Within r²SCAN, Ba2Zn2(PO4)2(SeO3) (P21/c) is found to have a magnetic moment per atom of 0.00 μ_B/atom. Zr₃Tc₂In intermetallic (P4/mmm) was studied in r2SCAN+rVV10, where its theoretical density equals 8.50 g/cc, its E_hull (compound itself excluded from the hull) equals -14 meV/atom, its cohesive energy (E_coh) equals 6.11 eV atom⁻¹ and its total density of states (TDOS) at EF equals 0.56 per eV per atom. Within r²SCAN, B2 MnRh(211) is found to have an E_vac − EF of 4.26 eV. Cu₂ZnGeTe₂S₂ (Pmn2₁) was studied in r²SCAN, where its mean atomic volume equals 22.6 A^3/atom. Interstitial H in Nb2AlB6 (P6/mmm) was studied in r²SCAN, where its binding energy of an extra hydrogen atom to the host lattice equals -1.95 eV, its effective volume of one added hydrogen atom equals 3.2 Å3 and its change in total magnetic moment of the cell on adding one H atom equals 0.00 μB. Sb₈Se₉S₃ (P1̄) was studied in HSE06+D3, where its mean atomic volume equals 25.1 A^3/atom. Within the study of doping limits (r2SCAN, against HSE06's band edges), HgZn3O4 (Pmn21) is found to have an n-type pinning energy below the CBM of -1.294 eV and an E_pin(p-type) − E_VBM of 0.23 eV. A (101̄2)-oriented surface of AcPdSi (actinium palladium silicide) (P6₃/mmc) was studied in RPBE, where its E_ads(H) from RPBE equals -0.308 eV, its CO adsorption energy using the revised PBE functional of Hammer, Hansen and Nørskov equals -0.90 eV and its H adsorption energy minus CO adsorption energy (RPBE) equals 0.59 eV.